DFT results

| Formula | Space group | System | Functional | Result |
|---|---|---|---|---|
| Mo3Ir | Pm-3n | - | r2SCAN meta-GGA | formation enthalpy -0.10 eV/atom |
| InZr3N2 | P63/mmc | (20-23) slab | r2SCAN meta-GGA | specific surface energy 1.69 J m-2 |
| NiAs-type MgTe | P63/mmc | - | r²SCAN+rVV10 | lattice contribution to the thermal conductivity at 300 K, maximized over direction (Boltzmann equation, r2SCAN functional) 3.75 W/m-K |
| hexagonal Pd2Ge | P-62m | - | r2SCAN meta-GGA | net spin moment 0.00 μB/atom |